{"compound": "Co(tmeda)Cl2/purge/SiH2Cl2/purge thermal ALD cycle for CoSi on CoSi(100) (Co/Si termination)", "system": "doses: 10 Pa for 2 s then 100 Pa for 10 s, with 5 s purges, tmeda: tetramethylethylenediamine", "method": "a mean-field microkinetic model on optB88-vdW//rev-vdW-DF2 (worse than guessing on published processes)", "remark": "this model missed its lab check; growth from the precursor alone may be false; the precursor already loosens a ligand as it lands; the model has no sink for the precursor's carbon, so any that stays limits growth; some by-products' volatility is assumed; unlimited, CVD-like growth from an endless supply of gas, off the film's composition, with solid C favoured; the amount may depend on the film's assumed reach", "net growth per cycle (GPC) of Co at 400 °C [atoms/nm²]": 39, "net growth per cycle (GPC) of Si at 400 °C [atoms/nm²]": 79}
{"compound": "thermal ALD of CoSi2 on Si-terminated CoSi2(111) from CoCp(CO)2, then SiCl4, then H2", "system": "doses: 10 Pa for 2 s then 100 Pa for 10 s then 100 Pa for 10 s, with 5 s purges", "method": "a mean-field microkinetic model on optB88-vdW//rev-vdW-DF2 (worse than guessing on published processes)", "remark": "this model missed its lab check; growth from the precursor alone may be false; the model has no sink for the precursor's carbon, so any that stays limits growth; no growth of CoSi2, with solid C favoured; that may be false, as this functional puts deposition too far uphill", "net growth per cycle (GPC) of Co at 100 °C [atoms/nm²]": 0.00, "net growth per cycle (GPC) of Si at 100 °C [atoms/nm²]": 0.00}